DFT results

Crystal	Space group	System	Functional	Result
AgTa₂F₁₂	P1̄, no. 2	(100)-oriented surface, terminated by F over 2 F	r2SCAN+rVV10	on-site magnetic moment μ of the outermost Ag atoms 0.61 μB
HfFe₂Si₂	Pbcm, no. 57	(100)-oriented surface, terminated by Si over Fe	r2SCAN	on-site magnetic moment μ of the outermost Fe atoms 2.12 μB